[r2SCAN+D3(BJ)-ATM] InGeS3 (space group C2/m), sheet, 2 layers: cleavage energy = 0.24 J m-2
[r2SCAN+D3(BJ)] ZrSiTe (space group P4/nmm), sheet, 2 layers: cleavage energy = 0.51 J m-2